First-principles data

With PBEsol on HSE06 geometries, we obtain for Mg on In's site next to a vacancy of In in bixbyite In2O3 [Ia-3] (charge 0, spin 1, on the In site with 6 O at a mean 2.18 Å and the In site with 6 O at a mean 2.19 Å, about C1 symmetry, nucleus: In with 5 O at 2.08 to 2.18 Å, 3.62 Å from the atom with the most spin) a NQCC of ¹¹⁵In of 332 MHz and an atomic spin population (Voronoi partitioning) of 0.003 electrons.
With PBEsol on HSE06 geometries, we obtain for the point defect O$_{i}$ in InGaZnO$_4$ [No. 10] (Ga and Zn ordered in rows, charge -1, spin 1/2, about Cs symmetry, nucleus: In with 6 O at 2.12 to 2.24 Å, 5.96 Å from the atom with the most spin, mean of 2 alike) (remark: this charge is never the stable one; the state is in doubt) a NQCC of ¹¹⁵In of 177 MHz and an atomic spin population (Voronoi partitioning) of 0.001 electrons.